First-principles data

Cs₄RbLiO₂Se in P4/mmm, tetragonal by GGA-PBEsol (remark: doubtful) => m_h* (harmonic average over directions) 1.509 m₀
KAgC₂ in P4₂/mmc, tetragonal by GGA-PBEsol (remark: doubtful: two programs disagree under PBEsol) => m_h* (harmonic average over directions) 1.826 m₀
KLaZr2O6 in Amm2 by BLYP => m_h* (harmonic average over directions) 1.443 m₀
CuInSi₂O₆ in R3, rhombohedral, -0.5% equibiaxial strain in (0001) by GGA-PBEsol (remark: doubtful) => m_h* (harmonic average over directions) 4.101 m₀